With r2SCAN on HSE06 geometries, we obtain for bismuth substituting for silicon in beta-N4Si3 (charge 0, spin 1/2, about Cs symmetry, nucleus: N with 2 Si at 1.70 Å and 1 Bi at 2.09 Å, 3.32 Å from the atom with the most spin) (remark: this charge is never the stable one) a C_Q(¹⁴N) of -2.53 MHz and a Voronoi spin population of the atom of 0.088 electrons.